Ir3NiB3 in R-3 was studied in r2SCAN+rVV10, where its elongation of the equilibrium morphology equals 1, its flatness of the equilibrium crystal habit equals 1.17, its surface area fraction of the dominant form on the equilibrium crystal shape equals 34 %, its average surface energy of the equilibrium crystal shape equals 2.224 J/m^2, its energy of formation for a particle 5 nanometres in size equals -0.010 eV atom⁻¹ and its equilibrium crystal shape (ECS) sphericity Ψ equals 0.95.
Within r2SCAN+rVV10, Cd2Y13 in P-1 is found to have an elongation of the equilibrium morphology of 1.03, a flatness of the equilibrium crystal habit of 1.01, a surface area fraction of the dominant form on the equilibrium crystal shape of 12 %, an average surface energy of the equilibrium crystal shape of 1.12 J/m^2, an energy of formation for a particle 5 nanometres in size of 0.221 eV atom⁻¹ and an equilibrium crystal shape (ECS) sphericity Ψ of 0.95.